First-principles data

isolated platinum adatom on a two-layer pseudomorphic platinum film on the (111) surface of iridium / RPBE (remark: not checked against measurements; the added element's arrangement is assumed) / ΔE_hop, easy direction 0.234 eV
amorphous Al2O3 with 7.2 OH per nm², full inhibitor layer of butylphosphonic acid (bound by BuPO3H2 + OH* → PC4H10O3* + H2O), 1.11 nm² cell, 5.4 molecules per nm² / r²SCAN+rVV10 (remark: one patch of a glass that a learned potential made; the slab has a lower form) / widest opening diameter with the most weakly bound molecule removed 0.1 Å
Al-doped HfO2/SiO2 on Si(001), O atom (bonded to 1 Si at 1.64 Å and 2 Hf at 2.07 to 2.31 Å; 1.4 Å into the amorphous HfO2 from the SiO2/HfO2 interface nearest the channel's upper face) in a stack / HSE06 ΔSCF (remark: atoms' shifts narrowly missed their lab check; one small model of the interface; includes this model's interface dipole) / O 1s binding energy shift with respect to the average peak position within the amorphous SiO2 on the upper surface of the channel -0.14 eV
AlN (wurtzite), Zn content 8.33% and Ti content 8.33% of cation sites, (0001) film at +3% biaxial strain, one quasi-random Al40Zn4Ti4N48 cell, single domain / r²SCAN+rVV10 / clamped-ion piezoelectric stress constant e33 -0.39 C/m² / piezoelectric tensor component e33, internal-displacement contribution 2.92 C/m² / clamped-ion C33 392 GPa
isolated neutral Be–Co atom pair, lowest electronic state found, relative to the separate atoms / scalar-relativistic CCSD(T) (remark: not checked against measurements) / interatomic potential at 0.1 Å 7790.3 eV / interatomic potential at 0.125 Å 5448.1 eV / interatomic potential at 0.15 Å 3989.1 eV / interatomic potential at 0.2 Å 2304.0 eV / interatomic potential at 0.25 Å 1416.8 eV / interatomic potential at 0.3 Å 917.7 eV
ZrO2 in P42/nmc, interstitial Ni / G0W0@r²SCAN + r²SCAN relaxation energies (remark: a lower state may be missing; less sure for a partly filled d or f shell; the host's gap may be too narrow; not converged with the cell's size; not checked against measurements) / (+1/0) thermodynamic transition level above the valence band edge 4.54 eV
Rh(111) (clean surface), O atom (in CHO2; bonded to C, and to Rh of the surface) of reacted HCOOH (split into CHO2 (on Rh) and H (on Rh)), coverage 1.01 per nm² / PBEsol ΔSCF on r²SCAN+rVV10 geometries (remark: other products may be lower) / O 1s BE (vs. E_F, one-point calibration to experiment) 531.05 eV
gaseous IrH(CO)4, name: tetracarbonylhydridoiridium / ωB97M-V//ωB97X-D3(BJ) / proportion of C 2p character in the extra electron's orbital in the optimised anion structure 46 % / proportion of O 2p character in the extra electron's orbital in the optimised anion structure 24 % / proportion of Ir 5d character in the extra electron's orbital in the optimised anion structure 10 % / proportion of H 1s character in the extra electron's orbital in the optimised anion structure 9 % / proportion of C 2s character in the extra electron's orbital in the optimised anion structure 5 % / added-electron orbital character not attributable to occupied free-atom shells (geometry-optimized anion) 5 %